First-principles data

CdTaNbO6 (Cm, No. 8) by MACE-MPA-0 (machine-learned potential) -> volume 13.9 Å^3/atom
Be3CdS4 (P-43m) by SCAN0 -> volume 16.7 Å^3/atom
Ag2CuAlTe4 (C2, No. 5) by DFT (PBEsol) -> volume 28.4 Å^3/atom
Y3Au2Ga (P4/mmm) by PET-MAD-S 1.6 (machine-learned potential) -> volume 23.1 Å^3/atom
HfZr3Ti4Pd4 (I4mm, No. 107) by DFT (PBEsol) -> volume 17.4 Å^3/atom
BaRhGe3 (I4mm, No. 107) by r2SCAN meta-GGA -> volume 21.2 Å^3/atom
Al2GaP3 (C2/m, No. 12) by DFT (PBEsol) -> volume 16.2 Å^3/atom
WIr2Co (Ama2, No. 40) by MACE-MPA-0 (machine-learned potential) -> volume 13.8 Å^3/atom